Cd4SeSTe2 (Aem2); DFT-PBEsol; E$_{f}$ -0.5 eV per atom
B2 ruthenium aluminide; DFT (LDA); electronic density of states near the Fermi level (within about 0.2 eV) 0.755 states/eV per atom; ⟨v$_{F}$⟩ 5.811 10⁵ m/s
GaB3N2Sb2 (Pm); rev-vdW-DF2; electronic density of states near the Fermi level (within about 0.2 eV) 0.263 states/eV per atom
ZnHg$_{3}$Cd$_{2}$S$_{6}$ (P3m1); PET-OMat-S (machine-learned potential); bulk modulus K 53 GPa
Al$_{4}$Ga$_{3}$P$_{6}$Sb (R3m); PET-MAD-S 1.6 (machine-learned potential); lowest zone-center optical phonon frequency (negative if imaginary) 39.97 cm^-1
ZnAg$_{3}$YLa (Cm), (100) biaxial strain, ε = -1%; DFT-PBEsol; average volume per atom 21 Å³ per atom
Ca$_{4}$N$_{2}$HBr (R-3m); PET-OMat-S+D3(BJ) (machine-learned potential); average volume per atom 18 Å³ per atom
MoY$_{2}$Ca$_{3}$O$_{9}$ (P-3m1); DFT-HSE06; calculated min. direct gap 3.561 eV